Nb₄PtZn₂(131) surface in Cmmm by r2SCAN -> surface energy 2.26 J/m2
AcTcGe₃(100) surface in Pm3̄n by r2SCAN -> surface energy 1.00 J/m2
CaBiZnO₂(AsO₄) in Pnma, (100) surface plane by r2SCAN -> surface energy 0.87 J/m2
Cs2TiTe3 in Cmcm, (111) surface by r2SCAN+rVV10 -> surface energy 0.24 J/m2
Ag13Zn2 in P-1, (01-1) surface by r2SCAN -> surface energy 1.00 J/m2
Pd2ZnSi in P21, (101) surface by r2SCAN -> surface energy 1.33 J/m2
InNbO3 in R3m, (11-20) surface by r2SCAN -> surface energy 0.31 J/m2
ZrRuIr₂(110) surface in P4/mmm by r2SCAN -> surface energy 2.66 J/m2